{"formula": "RhAl", "sg": "Pm-3m", "case": "randomly placed interstitial C atoms, 2.8 per 100 lattice sites", "xc": "DFT (PBEsol)", "remark": "a cell changed shape, which a film might not allow", "minimum interatomic distance r_min for C-C pairs [Å]": 2.74, "minimum C–Al nearest-neighbor distance [Å]": 1.86, "minimum C–Rh nearest-neighbor distance [Å]": 2.06, "minimum interatomic distance r_min for Al-Al pairs [Å]": 2.49, "minimum Al–Rh nearest-neighbor distance [Å]": 2.40, "minimum interatomic distance r_min for Rh-Rh pairs [Å]": 2.83}